At the optPBE-vdW level, tetragonal Sc$_3$HfAg$_4$ (space group P4/mmm, No. 123) shows a theoretical energy band gap of 0.00 eV.

At the r2SCAN meta-GGA level, monoclinic FeTi$_2$Te$_4$ (space group C2/m, No. 12) shows a theoretical energy band gap of 0.00 eV.